Q: What does DFT (r2SCAN) give for a Ga atom (bonded to 4 O; 2.72 Å from the defect) at interstitial H (charge -1; as H on metal; nearest metals Ga at 1.8 Å, Zn at 1.8 Å, Zn at 2.0 Å, Ga at 2.7 Å and In at 3.5 Å) in amorphous InGaZnO4 generated with a cooling rate of 270 K/ps (remark: such values missed their lab check; a learned potential made the glass; usually not the lowest form at this charge)?
A: The ⁷¹Ga quadrupole coupling constant (C_Q) is 22.6 MHz and the EFG asymmetry parameter η is 0.12.